La$_{5}$ZnPb$_{3}$ in P6$_{3}$/mcm, hexagonal, neutral antisite lanthanum on the zinc sublattice, 36-atom host supercell by r²SCAN → density of states within about 0.4 eV of the Fermi level 1.085 states/eV per atom
orthorhombic silver indium selenide (010) surface, 17.1 Å thick film by HSE → electron affinity 4.57 eV
LaRuGe$_{3}$ in I4mm, tetragonal by GGA-PBEsol → calculated band gap 0.00 eV
Y3RhPd2In2Sn in Amm2, (010) surface, 19.7 Å film by HSE → work function 3.53 eV
YAlCO in P6$_{3}$mc, hexagonal by r2SCAN+D3(BJ)-ATM → calculated widest gap near the Fermi level 1.674 eV, calculated gap between filled and empty levels 1.674 eV
Mg$_{2}$VI$_{6}$ in P-31m, trigonal, sheet, 1L by rVV10 → ionization energy 4.99 eV
ZrNb2Te6 in C2/m, sheet, 2 layers by HSE06+D3(BJ) (remark: doubtful: the cells may differ in a second way, such as a distortion that only some of them made, so their differences needn't come from the stated change) → density of states within about 0.2 eV of the Fermi level 0.512 states/eV per atom
Pt$_{4}$GaSn in P4/mmm, tetragonal by r²SCAN → lattice constant a 3.948 Å, lattice constant c 6.912 Å
LiLa2FeO6 in R-3, Ag substituting for Li, 1 in 4 by vdW-DF-cx (remark: not the ground state) → calculated widest gap near the Fermi level 0.201 eV, calculated gap between filled and empty levels 0.000 eV
Ta$_{2}$WMo$_{3}$N$_{4}$ (110) surface in P4mm, tetragonal, 6.4 Å thick film by HSE → calculated band gap 0.00 eV
La$_{3}$GaSi (010) surface in P2$_{1}$/m, monoclinic, 9.7 Å thick film by MS-PBEl → work function 3.01 eV
Ti2PtAl3 in Cmmm, neutral Al vacancy (next to 4 Al, 4 Pt and 4 Ti), 36-atom cell, from the pure elements by r²SCAN → formation energy 2.08 eV